crystal	space group	method	result
Ba(OH)2·H2O	Pmn21	r²SCAN+rVV10	magnetization M 0.00 μB per atom
La3Cr2N6	I4/mmm	the learned potential PET-OMATPES, at its own relaxed structure and not DFT's	MLIP-relaxed volume 13.49 A^3/atom; formation energy ΔEf with structures relaxed and evaluated by a machine-learned interatomic potential -1.239 eV/atom; energy relative to competing phases from a machine-learning potential at its own optimized geometries 83 meV atom⁻¹
ordered HfI0.5Cl2.5	Amm2	HSE06	theoretical smallest direct gap 0.82 eV
Sr5Pd2Pb	I4/mcm	r²SCAN	volume 33.8 A^3/atom